{"compound": "trigonal WMo3Se2Te6", "space_group": "No. 156", "method": "rev-vdW-DF2", "calculated min. direct gap [eV]": 0.870}
{"compound": "hexagonal W2MoTaS8", "space_group": "No. 187", "method": "LDA", "remark": "doubtful: it includes the strain energy of another functional's geometry", "formation energy per atom [eV atom⁻¹]": -1.08}
{"compound": "orthorhombic Cr3Hf2ZrN6", "space_group": "No. 38", "method": "GGA-PBEsol", "net spin moment [μ_B/atom]": 0.64}
{"compound": "orthorhombic Ag4In2SnSb", "space_group": "No. 25", "method": "GGA-PBEsol", "electronic DOS in a window of about ±0.2 eV centered on the Fermi energy [states/eV per atom]": 0.386}